DFT results

(100) SrIr2As2 surface in I4/mmm, 6.1 Å film / HSE06 (remark: doubtful: it includes the strain energy of another functional's geometry) / surface energy: 1.1 J/m2
HfAl2Ga in F222 / BEEF-vdW / calculated bandgap energy: 0.0 eV
Ti4Ta3NbC8 in P-1, S substituting for C (site 4 of 4), 1 in 16 / r²SCAN+rVV10 (remark: doubtful: it includes the strain energy of another functional's geometry) / energy of substitution: 0.7 eV
(10-10) ReB2-type tungsten diboride surface in P63/mmc, 7.6 Å film / LDA / E_vac − E_F: 4.7 eV
(100) Hf2PdCu2 surface in P4/mbm, 13.6 Å film / HSE06 / calculated bandgap energy: 0.0 eV
Cd5S2Se3 in C2 / TM / calculated bandgap energy: 0.9 eV
WMo4S4Se6 in Cm, sheet, 1 layer / r²SCAN+D3(BJ) / mean nearest-neighbor separation: 2.449 Å / thickness t measured between outermost atomic centres: 3.498 Å / a: 3.250 Å / lattice constant b: 28.10 Å
Sc2AsPO6 in R3m / SOGGA11 / volume per atom: 16 Å³ per atom
molybdenum oxytrichloride (MoOCl3) in C2, P dopant on an O site (P_{O}), 1 in 6 / rVV10 / total magnetic moment per cell: 5 μ_B
Hf2PdAg3 in P4mm, neutral Hf vacancy (V_{Hf}) (next to 9 Ag and 1 Pd), 24-atom cell / r²SCAN+SOC / N(E) within ~0.4 eV of E_F: 0.412 states/eV per atom
Mn2Co8AlIn5 in P2/m / r2SCAN / volumetric mass density: 8.863 g/cm³ / mean nearest-neighbor separation: 2.571 Å / a: 7.404 Å / lattice constant b: 4.271 Å / c: 7.429 Å / angle β between the conventional lattice vectors a and c: 109.4 degrees
magnesium orthovanadate (Mg3V2O8) in Cmce, Nb dopant on a vanadium site (Nb_{V}), 1 in 4 / BEEF-vdW (remark: doubtful: it includes the strain energy of another functional's geometry) / energy of substitution: -0.9 eV